At the DFT-PBEsol level, 1T-PdSe2 (sheared by +2.4% between the [0001] and [1-100] axes) shows an average DOS within approximately ±0.2 eV of the Fermi level of 0.407 states/eV per atom, an average electron speed at the Fermi level of 5.736 10⁵ m/s, a strain energy of 0.682 meV atom⁻¹ and a shear stress of 0.593 GPa.
At the DFT-HSE06 level, NbPd2Al [P63/mmc, No. 194] (with the lattice vectors of HfPd2Al) shows a calculated electronic band gap of 0.00 eV.
According to SevenNet-0 (machine-learned potential), Pd2Fe3Ni2 [R3m, No. 160] has a cell volume per atom of 12.7 Å³ per atom.
At the PET-OMat-S+D3(BJ) (machine-learned potential) level, Cd3Hg2ZnTe6 [P3m1, No. 156] (ε_biax = +2.4% in the (0001) plane) shows a strain energy of 8.147 meV atom⁻¹ and a ⟨σ_∥⟩ (tension positive) of 1.606 GPa.
At the DFT (LDA) level, SnSi3 [P-4m2, No. 115] (remark: doubtful: it includes the strain energy of another functional's geometry) shows a formation enthalpy of 0.12 eV/atom.
According to DFT-HSE06, Cs3Na2Cl3IBr [I-4m2, No. 119] has a calculated smallest direct gap of 4.579 eV.
At the MS1 level, LaY5Sb6 [C2/m] (+3% shear strain between [100] and [010]) shows an average DOS within approximately ±0.4 eV of the Fermi level of 0.145 states/eV per atom.
At the DFT-PBEsol level, Ru7Al3 [C2/m, No. 12] (P = 4 GPa) shows a cell volume per atom of 13.2 Å³ per atom.